DFT results

According to r²SCAN+rVV10, C16H12CoO6 [#14] has a total magnetic moment per atom of 0.00 μB per atom.

According to r2SCAN, Sr2PdPt4Si3 [P-4m2] has a N_4d(EF) of Sr in states/(eV·Sr atom) of 0.35, a N_4d(EF) of Pd in states/(eV·Pd atom) of 0.48, a N_5d(EF) of Pt in states/(eV·Pt atom) of 0.36 and a N_3p(EF) of Si in states/(eV·Si atom) of 0.51.

At the r2SCAN level, Y3Mg2TiS8 [#166] shows an electron band mass of 1.00 m₀.

According to r²SCAN shifted to the HSE06 gap, LiMnO4 [#63] has a refractive index na at 589 nm of 2.57, a n (E ∥ b, λ = 589 nm) of 2.52 and a RI at 589 nm (along c) of 2.49.

At the r2SCAN level, BaAgZnF6 [#5] shows a 44 component of the elastic stiffness tensor in Voigt notation of 26.0 GPa, a 55 component of the elastic stiffness tensor in Voigt notation of 26.7 GPa, a 66 component of the elastic stiffness tensor in Voigt notation of 3.6 GPa, a 15 component of the elastic stiffness tensor in Voigt notation of 8.1 GPa, a 25 component of the elastic stiffness tensor in Voigt notation of -10.9 GPa and a 35 component of the elastic stiffness tensor in Voigt notation of 1.1 GPa.

According to r²SCAN + SOC, ordered Cs0.75K0.25S [#71] has a r2SCAN band gap with spin-orbit coupling of 1.68 eV.

At the r²SCAN shifted to the HSE06 gap level, Ba3WO6 [#148] shows an absorption threshold for vertical transitions at α = 1 μm⁻¹ of 4.69 eV, a calculated energy difference ΔE (absorption onset minus band gap) of 0.23 eV, an absorption threshold for vertical transitions at α = 10 μm⁻¹ of 5.02 eV, a direct contribution to the absorption coefficient at 589 nm of 0.00 per μm and a photovoltaic efficiency limit of a 0.5 μm film from direct optical transitions of 0.0 %.

According to r²SCAN+rVV10 shifted to the HSE06 gap, C12H12Br4N2O4 [#15] has an absorption threshold for vertical transitions at α = 1 μm⁻¹ of 4.63 eV, a calculated energy difference ΔE (absorption onset minus band gap) of 0.10 eV, an absorption threshold for vertical transitions at α = 10 μm⁻¹ of 4.75 eV, a direct contribution to the absorption coefficient at 589 nm of 0.00 per μm and a photovoltaic efficiency limit of a 0.5 μm film from direct optical transitions of 0.0 %.